Simulation summary

When the reaction Si-H* + SiH3Me → Si-SiH2Me* + H2 (SiH3Me = methylsilane) on H-terminated Si0.5Ge0.5(100)-(2×1) (one H per dimer atom) (A = 1.22 nm² per cell) is calculated with r2SCAN+rVV10 (remark: one random arrangement of the alloy; other bonds change too), the H-H separation at the saddle point (bond formed in the reaction) is 0.82 angstrom, the Si-Si separation at the saddle point (bond formed in the reaction) is 3.71 angstrom, the Si-H interatomic distance at the TS geometry (shorter of two bonds broken in the reaction) is 2.02 angstrom, the longer of the two scissile Si–H bond lengths in the TS geometry is 2.27 angstrom and the lower bound on the imaginary frequency along the reaction coordinate at the transition state is 373 cm-1.
When the reaction H* + H* → H2(g) (recombinative desorption) at neighbouring atoms of two dimers in one row (Si-H and Si-H) on (001)-(2×1) surface of Si, clean away from the reaction site (A = 2.36 nm² per surface cell) is calculated with r2SCAN+rVV10 (remark: a bare dimer is flat rather than buckled in some state; the reference surface relaxed to a lower form), the d(H–H) at the TS (bond formed) is 0.82 angstrom, the transition-state interatomic distance of the Si–H bond broken in the reaction, smaller of two values is 2.20 angstrom, the R(Si-H) in the transition-state geometry, longer of the two bonds broken is 2.21 angstrom and the ν_i(TS), lower bound is 294 cm-1.